Simulation summary

At the transition-state theory on PBE0-D3(BJ) on r²SCAN+rVV10 geometries level, one He atom in amorphous sp²-bonded BN (remark: not checked against measurements; the glass is a bond-switching model; uncertain by an order of magnitude or more; a real film may be far more permeable) shows a log10 permeability in mol/(m s Pa) at 25 °C (dilute-gas limit, median of 5 cells) of -31.3, a log10 permeability in mol/(m s Pa) at 200 °C (dilute-gas limit, median of 5 cells) of -24.7 and a log10 permeability in mol/(m s Pa) at 400 °C (dilute-gas limit, median of 5 cells) of -21.3. At the transition-state theory on optB88-vdW//r²SCAN+rVV10 level, the reaction H2 → H* + H* on bare NiAl(110) (0.92 nm² cell, gas at 10 Pa) (remark: r2SCAN+rVV10 missed its lab check on barriers) shows an Ea(from adsorbed state, 250 °C) in the Arrhenius rate law of 0.09 eV, a log10[k(250 °C)/s⁻¹] for the adsorbed precursor state reacting of 12.1, a log10 of the reverse rate constant in s⁻¹ at 250 °C of 6.3 and a log10 of the reactive sticking coefficient at 250 °C of -4.7. According to r²SCAN with HSE06 band edges, a Sc-for-Ge substitution in zinc blende Ge0.5Si0.5 (remark: less sure for a partly filled d or f shell; this method missed its lab check) has an ε(0/-1) − Ev of 0.50 eV and an Ec − ε(0/-1) of 0.60 eV. At the HSE06//r²SCAN+rVV10 level, the reaction HBr(g) → HBr(surface, split or whole) on HBr/a-HfO2 (coverage 0.8 nm⁻², clean starting surface) (lateral cell area of 1.20 nm²) (remark: not checked against measurements; one patch of a glass that a learned potential made) shows a mean ΔE_rxn from zero up to this coverage of -2.47 eV. At the DFT (r2SCAN) level, an O atom (bonded to 1 In, 1 Ga and 2 Zn at 1.88 to 2.57 Å) in non-crystalline InGaZnO4 formed by cooling at 3 kelvin per picosecond (melt-quench model no. 8, without defects) (remark: such values missed their lab check; a learned potential made the glass) shows a ¹⁷O NMR quadrupolar coupling parameter C_Q of 3.89 MHz and an EFG asymmetry parameter η of 0.50. According to PBEsol + harmonic transition-state theory on rescaled r²SCAN geometries and vibrations, S migration by the interstitial mechanism in TiSi2 [Fddd] (at rest S takes a site of Si and pushes that atom out, with a the shortest axis and c the longest, in the fastest direction, along [001]) (remark: not checked against measurements; most of the impurity would be trapped at vacancies, so a measured diffusivity would be lower) has a log₁₀ D (D in m²/s) at 100 °C of -20.0, a log₁₀ D (D in m²/s) at 400 °C of -13.9, a log₁₀ D (D in m²/s) at 800 °C of -11.1, a diffusion activation energy Q (from the slope of the Arrhenius plot at 400 °C) of 1.02 eV and a log10 of the diffusion pre-exponential factor D0 (m²/s) at 400 °C of -6.3. At the harmonic transition-state theory on rev-vdW-DF2 level, the reaction NbCp(CO)4* + H* → Nb(CO)4* + CpH* on Si-terminated NbSi2(10-12) (remark: this method missed its lab check on barriers; the surface itself rearranges; the saddle is only one stage's, and another may be higher; the barrier may be far too high, as the path may not begin at the reactant's lowest pose; DFT didn't follow the whole path) shows a log10 kb (s⁻¹ per site, unit coverages) at 300 °C of -7.3. At the transition-state theory on rev-vdW-DF2//r²SCAN+rVV10 level, the reaction SiH2CH3* + H* → SiH2* + CH4(g) (elimination from an adsorbed fragment; the group's CH3 leaves with the other site's H) at the two atoms of one dimer (Si-SiH2CH3 and Si-H) on otherwise H-terminated Si(001)-(2×1) (2.36 nm² slab cell) (remark: not checked against measurements; may be too high, as the path was followed without spin) shows a log10 of the rate constant in s⁻¹ at 400 °C of -7.1, a log10 of the rate constant in s⁻¹ at 600 °C of -2.5, a log10 of the rate constant in s⁻¹ at 800 °C of 0.3 and a log10 of the rate constant in s⁻¹ at 1000 °C of 2.3. According to r²SCAN ΔSCF on r²SCAN+rVV10 geometries, an O atom (in OS; bonded to S, and to Al and Ru of the surface) of reacted SOCl2 (split into OS (on Al and Ru) and 2 × Cl (on Al and Ru)) on clean (110) surface of RuAl (coverage 1.00 × 10¹⁴ cm⁻²) (remark: its lab check passed, but had no case like this; other products may be lower) has an O 1s core-level binding energy (CLBE, Fermi-level reference, aligned to one measured peak) of 530.18 eV. According to r²SCAN+rVV10, lone Fe atom on a substrate-free h-BN monolayer having a single vacancy at an N site (adatom binding site reached from the lower side) has a q_Bader(Fe) of -0.10 e, a Hirshfeld atomic spin moment, Fe of 1.42 μ_B, a total magnetic moment of 1 μ_B and a closest Fe–B distance of 1.90 angstrom. At the PBEsol on HSE06 geometries level, a C-for-O substitution in ZnO (zinc monoxide) (charge -1, spin 1/2, about C1 symmetry, nucleus: Zn with 1 C at 1.97 Å and 3 O at 2.00 to 2.04 Å, 1.97 Å from the atom with the most spin) (remark: the isotropic part lacks core polarization) shows an isotropic hyperfine coupling constant of ⁶⁷Zn of 41.6 MHz and a ⁶⁷Zn anisotropic hyperfine constant b (A∥ = a + 2b) of 6.23 MHz. At the hybrid DFT (HSE06) level, an Y-for-Si substitution in low quartz (silicon(IV) oxide) (charge +1, spin 1, about C1 symmetry, nucleus: Y with 7 O at 1.99 to 2.74 Å, part of the defect, 3.24 Å from the atom with the most spin) (remark: a lower, rearranged state exists) shows a Voronoi spin population of the atom of -0.007 electrons, a PAW-sphere s spin population of the atom of -0.001 electrons, a p-projected spin magnetization within the atom's PAW sphere of -0.003 electrons and an integrated d spin density inside the atomic PAW sphere of -0.010 electrons. At the rev-vdW-DF2 level, cyclo[C(CH3)(SiH2)CHCHCHCH]* decomposition to adsorbed methylcyclopentadienyl and SiH2* over Si-terminated PtSi(011) (indexed with b < a < c) (remark: not checked against measurements) shows a reaction energy with each species adsorbed separately of 0.33 eV. According to B2GP-PLYP-D3(BJ)//ωB97X-D3(BJ), the gas-phase dissociative ionization e⁻ + AlH2(NEtMe2) → AlH(NEtMe2)⁺ + H + 2 e⁻ (remark: not checked against measurements) has a thermochemical threshold Eth(0 K) of 8.46 eV. According to HISS, a Si dangling bond (backed by three C) with P in place of the Si near the interface of SiO2 on the polar faces of 4H-SiC (model 3) (0.7 Å from the SiO2/4H-SiC(0001) Si-face interface (interface 1), on the 4H-SiC side) (remark: one site in one model; the same calculation in HSE06 missed its lab check) has a defect level (+2/+1) above EV of 4H-SiC of 0.02 eV and a defect level (+1/0) above EV of 4H-SiC of 1.03 eV. At the DFT (r2SCAN) level, Cl at the Σ13 (320)[001] symmetric tilt grain boundary in fcc Cu (substituting for Cu 0.7 Å from the boundary plane, one solute atom per 0.69 nm²) (remark: this method missed its lab check) shows an energy change on moving the solute from a substitutional site in bulk Cu to the segregation site of -0.71 eV.